Computed values

PBEsol run on D019 Ir₃W (101̄0) surface finished: work function = 5.26 eV
r2SCAN run on Sc₅Si₃ (112̄2) surface [P6₃/mcm] finished: surface energy = 1.50 J/m²
r2SCAN run on TiPtZn2 [Cmcm], neutral Zn vacancy, Zn-rich finished: formation energy = 1.43 eV
r2SCAN+rVV10 run on Zr₃Y₂Si₄ [P2₁/c] finished: formation energy = -0.96 eV per atom
r2SCAN run on Al₄Tc (021) surface [Cm] finished: surface energy = 1.52 J/m²
HSE06 run on HgZn2Te2S [Cmc21] finished: theoretical band gap = 1.61 eV
r2SCAN run on SnPd₆Sb (201) surface [P4/mmm] finished: surface energy = 1.09 J/m²
r2SCAN+rVV10 run on ZnLa₄Te₃ [Cmmm] finished: bulk modulus = 56 GPa
r2SCAN+rVV10 run on AlScN₂ [P6₃mc] finished: magnetic moment = 0.00 μB per atom
HSEsol run on Ti₂RaO₅ [Pnma] finished: volume = 13.7 Å³ per atom
r2SCAN run on SnHgK₂Te₄ (110) surface [I4̄2m] finished: surface energy = 0.20 J/m²
r2SCAN+rVV10 run on ZrVO4 [P2/c] finished: density = 5.52 g/cm³, energy above competing phases = 4 meV/atom, cohesive energy = 6.94 eV/atom